4H-silicon carbide, interstitial O atom neighboring a B substitutional on Si, 4H polytype, charge 0, C1 but nearly Cs symmetry, atom: the defect's O, with 1 B and 1 C as neighbours; r2SCAN; largest principal self-force constant with all other atoms frozen 50.1 eV/Å²; middle eigenvalue of the on-site force-constant matrix with all other atoms held fixed 15.5 eV/Å²; on-site IFC (softest axis, other atoms fixed) 2.61 eV/Å²
beta-gallium oxide, Hf substitutional on Ga neighboring a Be substitutional on Ga, charge 0, at a 6-fold site of Ga and a 4-fold site of Ga, C1 symmetry, atom: the defect's Be, with 4 O as neighbours; r2SCAN; largest principal self-force constant with all other atoms frozen 15.6 eV/Å²; middle eigenvalue of the on-site force-constant matrix with all other atoms held fixed 10.8 eV/Å²; on-site IFC (softest axis, other atoms fixed) 8.39 eV/Å²
zinc blende gallium arsenide (F-43m), O substitutional on As neighboring a N substitutional on As, charge +1, Cs symmetry, atom: the defect's O, with 3 Ga as neighbours; r2SCAN; largest principal self-force constant with all other atoms frozen 9.16 eV/Å²; middle eigenvalue of the on-site force-constant matrix with all other atoms held fixed 8.79 eV/Å²; on-site IFC (softest axis, other atoms fixed) 3.74 eV/Å²
2H-tungsten diselenide, interstitial H atom neighboring an O substitutional on Se, 2H polytype, at the measured lattice, charge 0, C3v symmetry, atom: the defect's H, with 1 O as neighbours; r2SCAN (remark: a nearby empty level may soften the modes too much); largest principal self-force constant with all other atoms frozen 38.3 eV/Å²; middle eigenvalue of the on-site force-constant matrix with all other atoms held fixed 1.97 eV/Å²; on-site IFC (softest axis, other atoms fixed) 1.94 eV/Å²
rhombohedral perovskite lanthanum aluminate, La vacancy neighboring a Si substitutional on Al, charge -2, C1 symmetry, atom: the defect's Si, with 6 O as neighbours; r2SCAN; largest principal self-force constant with all other atoms frozen 26.0 eV/Å²; middle eigenvalue of the on-site force-constant matrix with all other atoms held fixed 24.0 eV/Å²; on-site IFC (softest axis, other atoms fixed) 21.0 eV/Å²
wurtzite gallium nitride (P6$_{3}$mc), N vacancy neighboring a S substitutional on N, charge +1, C1 symmetry, atom: the defect's S, with 4 Ga as neighbours; r2SCAN; largest principal self-force constant with all other atoms frozen 16.8 eV/Å²; middle eigenvalue of the on-site force-constant matrix with all other atoms held fixed 15.4 eV/Å²; on-site IFC (softest axis, other atoms fixed) 13.5 eV/Å²
θ-Al2O3 (C2/m), Ga on Al's site next to Si on Al's site, charge +1, C1 symmetry, atom: the defect's Si, with 4 O as neighbours; r2SCAN; largest principal self-force constant with all other atoms frozen 47.8 eV/Å²; middle eigenvalue of the on-site force-constant matrix with all other atoms held fixed 44.5 eV/Å²; on-site IFC (softest axis, other atoms fixed) 38.4 eV/Å²
monoclinic ZrO2 (P21/c), Ge on Zr's site next to interstitial O, charge 0, at a 4-fold site of O, C1 symmetry, atom: the defect's O, with 1 O, 1 Ge and 2 Zr as neighbours; r2SCAN (remark: the structure may be metastable in r2SCAN); largest principal self-force constant with all other atoms frozen 30.4 eV/Å²; middle eigenvalue of the on-site force-constant matrix with all other atoms held fixed 17.8 eV/Å²; on-site IFC (softest axis, other atoms fixed) 3.53 eV/Å²